Compound & Symmetry & System & Functional & Result \\
\hline
MgPtTeO6 & P321 & - & Boltzmann equation in r²SCAN & share of the lattice thermal conductivity that is tunnelling between modes at 300 K by the Boltzmann equation in r2SCAN 1.39 %; ratio of the best direction's lattice thermal conductivity to the worst's at 300 K by the Boltzmann equation in r2SCAN 1.04; lattice thermal conductivity in its worst direction at 300 K by the Boltzmann equation in r2SCAN 24.96 W/(m K); mean width of the phonons, as a share of their frequency, at 300 K by the Boltzmann equation in r2SCAN 0.63 %; mean lattice thermal conductivity in r2SCAN at 300 K 25.7 W/(m K) \\
Li₃CaMg₂C₃P₃ & P-3m1 & - & PBEsol & calculated band gap 0.00 eV \\
MgAlVO₄ & Imma & - & r²SCAN+U & formation energy -3.00 eV per atom \\
CsCuPTeSe₂ & P2₁/c & - & r²SCAN & bulk modulus 16 GPa \\
Th3Sb4 & I-43d & temperature: 600, bands: hse06, carriers: electrons, doping: 19 & AMSET without the carriers' screening of phonons (r²SCAN's bands fitted to HSE06's, with spin-orbit coupling) & mobility of electrons at 600 K by AMSET 174 cm²/(V s); mobility of electrons at 600 K by AMSET along the second-best axis 174 cm²/(V s); share of polar phonons in the pure crystal's scattering of electrons at 600 K 96 %; rate at which polar phonons scatter electrons in the pure crystal at 600 K 27.9 per ps; mobility with 10¹⁹ electrons per cm³ at 600 K by AMSET 165 cm²/(V s); conductivity with 10¹⁹ electrons per cm³ at 600 K by AMSET 775 S/cm \\
HfTa₇Ge₈As₇Se & P4mm & - & Meep, on r²SCAN & wire-grid extinction ratio at 365 nm 58.4 dB; wire-grid transmittance at 365 nm 58 % \\
TlSbS2 & P-1 & - & r²SCAN & magnetic moment 0.00 μB per atom \\
Cu₂ZnTiSe₄ & I-42m & - & r²SCAN & volume 21.9 Å³ per atom \\